First-principles data

Task: estimate the r2SCAN+rVV10 result for a surface O atom (bonded to 3 Hf; 3.1 Å below the adsorbate-free surface's top heavy atom) beside intact adsorbed Si(OEt)4 on fluorinated m-HfO2(-111) slab with 18.3 F atoms per nm² of surface (0.76 nm⁻² coverage) (remark: the surface is metastable, as it has a lower form; a bond of the surface opens).
Answer: minimum O–Hf bond length 2.01 Å and max. O-Hf bond distance 2.17 Å